Computed values

r²SCAN gives PtNiCu<sub>3</sub>(010) (Imm2) (film thickness 7.0 Å) an average nearest-neighbor distance of 2.454 Å, a distance between the top and bottom atomic planes of the slab of 5.355 Å and a minimum interatomic distance of 2.392 Å.

r²SCAN gives Ni on the Fe site (Ni<sub>Fe</sub>) (site 2 of 2) in Fe<sub>4</sub>Pt<sub>5</sub>Pd (P4/mmm) (with 25% nickel) a DOS within ~0.4 eV of E<sub>F</sub> of 0.794 states/eV per atom, a spin polarization near the Fermi level of -49.55 %, a total magnetic moment per cell of 12.59 μ_B and a largest local spin magnetic moment μ<sub>spin</sub> of 3.296 μ_B.

r²SCAN gives Sc<sub>5</sub>SeS<sub>5</sub>(100) (C2/m) (film thickness 16.4 Å) an average nearest-neighbor distance of 2.531 Å, a distance between the top and bottom atomic planes of the slab of 15.09 Å and a minimum interatomic distance of 2.418 Å.

GGA-PBEsol gives Ba<sub>2</sub>Pt (R-3m) an incompressibility of 15 GPa.

GGA-PBEsol gives neutral C in an interstitial position (C<sub>i</sub>) in TaMo<sub>3</sub>Ge<sub>4</sub>Si<sub>4</sub> (Pm) (24-atom supercell) a DOS within ~0.4 eV of E<sub>F</sub> of 0.178 states/eV per atom.

r²SCAN predicts that Cu substituting for Pd (next to 6 Ag and 6 Pd) in PtPd2Ag3 (P-3m1) (8.33% Cu) (remark: doubtful) has a DOS within ~0.4 eV of E<sub>F</sub> of 0.565 states/eV per atom.

GGA-PBEsol gives LuCuO<sub>3</sub> (R-3c) a volume per atom of 10.3 Å³ per atom.

HSE gives TiTa<sub>2</sub>Nb<sub>2</sub>(100) (C2/m) (film thickness 20.0 Å) a DOS within ~0.2 eV of E<sub>F</sub> of 1.086 states/eV per atom.

GGA-PBEsol gives SrZnRhSn2 (P4/nmm) (remark: without LO-TO splitting) a highest-frequency Γ mode without LO–TO splitting of 215 cm⁻¹.

PBEsol+DMFT predicts that Ti on the Mn site (Ti<sub>Mn</sub>) in MnNiF<sub>6</sub> (R-3) (1 of 4 replaced) has a largest long-lived d-shell local moment in the paramagnetic state of 2.953 μ_B and a largest instantaneous d-shell magnetic moment of 3.075 μ_B.

r²SCAN predicts that Hf<sub>2</sub>ZrTaSi<sub>2</sub>(110) (Fmm2) (film thickness 8.9 Å) has a γ<sub>surf</sub> of 2.42 J m-2.

HSE predicts that Sc2AgZn (Pmma) has a DOS within ~0.4 eV of E<sub>F</sub> of 0.525 states/eV per atom.

OFR2 gives Fe<sub>7</sub>Co<sub>5</sub>Ni<sub>2</sub> (P4/mmm) a DOS within ~0.4 eV of E<sub>F</sub> of 0.877 states/eV per atom, a spin polarization near the Fermi level of -66.51 % and a largest local spin magnetic moment μ<sub>spin</sub> of 2.894 μ_B.

WC gives ordered Cu<sub>2</sub>HgGeTe<sub>1.5</sub>S<sub>2.5</sub> (Pm) (remark: doubtful: it includes the strain energy of another functional's geometry) an alloy formation enthalpy from the Pmn21 parent compounds Cu<sub>2</sub>HgGeS<sub>4</sub> and Cu<sub>2</sub>HgGeTe<sub>4</sub> of 38.96 meV atom⁻¹.

HSE gives ordered Mg<sub>0.75</sub>Zn<sub>0.25</sub>O (P4/nmm) a length of lattice vector a of 2.986 Å, a lattice parameter c of 16.88 Å, a density ρ of 4.465 g/cm3, an average nearest-neighbor distance of 2.101 Å and a minimum interatomic distance of 2.090 Å.

GGA-PBEsol predicts that the neutral Mg self-interstitial (Mg<sub>i</sub>) in MgFe<sub>2</sub>P<sub>2</sub>O<sub>8</sub> (P1) (26-atom supercell) has a total magnetic moment per cell of 14 μ_B and a largest local spin magnetic moment μ<sub>spin</sub> of 3.090 μ_B.

r²SCAN gives Y3AuAl3Si2 (P-62m) a length of lattice vector a of 6.950 Å, a lattice parameter c of 4.250 Å, a density ρ of 5.611 g/cm3, an average nearest-neighbor distance of 2.766 Å and a minimum interatomic distance of 2.695 Å.

HSE predicts that VW<sub>2</sub>GeSi<sub>5</sub>(100) (Fmm2) (film thickness 6.8 Å) (remark: doubtful: it includes the strain energy of another functional's geometry) has a γ<sub>surf</sub> of 2.23 J m-2.

HSE predicts that BaMgAu2Zn2 (C2/m) has a DOS within ~0.4 eV of E<sub>F</sub> of 0.388 states/eV per atom.

HSE predicts that BaHg<sub>2</sub>(110) (Imma) (film thickness 8.6 Å) has a DOS within ~0.2 eV of E<sub>F</sub> of 0.782 states/eV per atom.

r²SCAN predicts that a neutral vacant Zn site (Va<sub>Zn</sub>) (next to 3 Se and 1 Te) in ordered Cd<sub>0.6</sub>Zn<sub>0.4</sub>Se<sub>0.8</sub>Te<sub>0.2</sub> (R3m) (40-atom supercell) has a mean outward displacement of first-shell atoms from the defect site of -0.075 Å and a max. displacement of host atoms of 0.322 Å.

r2SCAN+rVV10 gives neutral antisite Ga on the Mg sublattice (Ga<sub>Mg</sub>) in MgZrGa<sub>6</sub> (P4/mmm) (32-atom supercell, elemental reference states) a defect formation energy of 0.89 eV.

r²SCAN gives ScAgSn (P-6m2) a DOS within ~0.2 eV of E<sub>F</sub> of 0.507 states/eV per atom and an average Fermi velocity of 4.931 10⁵ m/s.

MS-PBEl predicts that a sheet of AlAsSiS (P3m1) (1 layer) (remark: doubtful) has an electron affinity of 3.81 eV.